DFT results

Task: estimate the DFT-PBEsol result for Hf3NiPt2Si3 [P3m1, no. 156].
Answer: enthalpy of formation -0.97 eV per atom

Q: What does r2SCAN+D3(BJ) give for MoS2Se2V [R3m, no. 160] (-0.8% biaxial strain in the (0001) plane)?
A: The volume per atom is 18.7 Å³/atom.

Task: estimate the DFT-PBEsol result for Zr3Ta5N8 [Amm2] (on the lattice of Ta5Nb3N8).
Answer: Debye temperature (elastic) 620.3 K

Task: estimate the r2SCAN+rVV10 result for NbTaTe8VW [Cm, no. 8] (+4.5% biaxial strain in the (100) plane).
Answer: DOS within ~0.4 eV of EF 0.479 states/eV per atom, spin polarisation of the electronic states near the Fermi level 1.92 %, maximum spin magnetic moment on a single atom 1.881 Bohr magnetons, strain-induced change in total energy 36.19 meV atom⁻¹ and average in-plane stress (tensile positive) 4.607 GPa